Crystal & Symmetry & Case & Method & Average distance from each atom to its closest neighbor [angstrom] & Smallest first-neighbour distance of gallium [angstrom] & Maximum distance from Ga to its first-shell neighbors [angstrom] \\
\hline
TiGa₇ & Fm3̄m, no. 225 & +1% biaxial strain in the (001) plane, other dimensions held & DFT (r2SCAN) & 2.876 & 2.876 & 2.890 \\